Formula, Symmetry, Functional, Result
Ba2SrTe3, P-3m1, r2SCAN+rVV10, barium phonon band centre 83 cm^-1; strontium phonon band centre 101 cm^-1; tellurium phonon band centre 85 cm^-1
Ba2Pd(AsO4)2, C2/m, r2SCAN, barium phonon band centre 97 cm^-1; palladium phonon band centre 191 cm^-1; arsenic phonon band centre 324 cm^-1; oxygen phonon band centre 441 cm^-1
BaCo4InO7, P1, r2SCAN+U, barium phonon band centre 80 cm^-1; cobalt phonon band centre 217 cm^-1; indium phonon band centre 168 cm^-1; oxygen phonon band centre 401 cm^-1
MgAlF6, "Fm-3m, no. 225", r2SCAN, magnesium phonon band centre 305 cm^-1; aluminum phonon band centre 371 cm^-1; fluorine phonon band centre 285 cm^-1
CH4LiO3P, "P21/c, no. 14", r2SCAN+rVV10, lithium phonon band centre 429 cm^-1; hydrogen phonon band centre 1596 cm^-1; carbon phonon band centre 700 cm^-1; phosphorus phonon band centre 603 cm^-1; oxygen phonon band centre 490 cm^-1
Ti3C2N, "Immm, no. 71", r2SCAN, titanium phonon band centre 292 cm^-1; carbon phonon band centre 607 cm^-1; nitrogen phonon band centre 519 cm^-1
Ba3SeF3, "R-3, no. 148", r2SCAN+rVV10, barium phonon band centre 93 cm^-1; selenium phonon band centre 118 cm^-1; fluorine phonon band centre 193 cm^-1
half-Heusler FeTiTe, -, r2SCAN, iron phonon band centre 247 cm^-1; titanium phonon band centre 238 cm^-1; tellurium phonon band centre 165 cm^-1
columbite CoNb2O6, -, r2SCAN+U, cobalt phonon band centre 196 cm^-1; niobium phonon band centre 250 cm^-1; oxygen phonon band centre 443 cm^-1
sphene (CaTiSiO5), "C2/c, no. 15", r2SCAN, calcium phonon band centre 199 cm^-1; titanium phonon band centre 310 cm^-1; silicon phonon band centre 579 cm^-1; oxygen phonon band centre 476 cm^-1
PdAs2, "C2/c, no. 15", r2SCAN, palladium phonon band centre 148 cm^-1; arsenic phonon band centre 195 cm^-1
perovskite SrHfS3, -, r2SCAN, strontium phonon band centre 106 cm^-1; hafnium phonon band centre 113 cm^-1; sulfur phonon band centre 227 cm^-1